{"formula": "C6H6N2OS2", "sg": "P21, monoclinic", "xc": "r2SCAN+rVV10", "avg. Bader charge (C) [e]": 0.03, "avg. Bader charge (H) [e]": 0.20, "avg. Bader charge (O) [e]": -1.28, "avg. Bader charge (N) [e]": -1.38, "avg. Bader charge (S) [e]": 1.35}
{"formula": "BaRh5As2", "sg": "Immm, orthorhombic", "xc": "r2SCAN", "reflectance at a wavelength of 450 nm [%]": 54, "reflectance at a wavelength of 550 nm [%]": 56, "reflectance at a wavelength of 633 nm [%]": 59, "reflectance at a wavelength of 650 nm [%]": 59}
{"formula": "MnAl5", "sg": "P6322, hexagonal", "xc": "r2SCAN", "Drude plasma frequency [eV]": 2.76, "rms Fermi velocity ⟨v_F²⟩^(1/2) [×10⁵ m/s]": 3.28, "ρ_0λ product [×10⁻¹⁶ Ω m²]": 23.0, "lowest plasma frequency ω_p [eV]": 2.74, "Drude plasma energy (maximum over directions) [eV]": 2.81, "ρλ product along the best axis [×10⁻¹⁶ Ω m²]": 21.9}
{"formula": "BiCuMo2O8", "sg": "P1, triclinic", "xc": "r2SCAN shifted to the HSE06 gap", "long-wavelength limit of the optical refractive index n_∞": 2.63, "electronic contribution to the dielectric constant": 6.93, "index of refraction at 589 nm": 3.36, "double refraction at long wavelengths": 0.531, "birefringence (λ = 589 nm)": 1.210, "absorption threshold for vertical transitions at α = 1 μm⁻¹ [eV]": 2.05}